First-principles data

At the rev-vdW-DF2 level, AgLi7O4 (Cm) shows a calculated VBM–CBM gap of 2.11 eV.
According to r2SCAN, As1 Ga2 P1 (R3̄m, no. 166) (fixed Al₂PAs cell) has a density of states N(E) averaged over approximately EF ± 0.2 eV of 0.429 states/eV per atom and a mean Fermi velocity ⟨vF⟩ of 8.414 10⁵ m/s.
According to PBE, Ti3V2Si3 (P63/mcm) (-1.5% biaxial strain in the (10-10) plane) has an atomic volume of 14.1 Å3/atom.
According to vdW-DF-cx, tetragonal BaTiO3 (P4mm) (-0.5% uniaxial strain along [001]) has a CBM effective mass of 0.58 m₀. In experiments on unstrained BaTiO3 (P4mm), the electron mass is 6.5 m_e.